Calculated properties

| crystal | case | theory | remark | total electron-impact ionization cross section at 8 eV [Å²] | total electron-impact ionization cross section at 10 eV [Å²] | total electron-impact ionization cross section at 12 eV [Å²] | total electron-impact ionization cross section at 15 eV [Å²] | total electron-impact ionization cross section at 20 eV [Å²] | total electron-impact ionization cross section at 30 eV [Å²] |
|---|---|---|---|---|---|---|---|---|---|
| gaseous W(CO)4(PMe3) | name: tetracarbonyl(trimethylphosphine)tungsten | binary-encounter-Bethe (BEB) theory on G0W0 levels//ωB97X-D3(BJ) | not checked against measurements | 0.421 | 1.80 | 3.25 | 5.80 | 12.6 | 22.5 |